First-principles data

When SrAg2SiTe3Se in P1, no. 1 is calculated with GGA-PBEsol, the volume is 27.9 Å³/atom.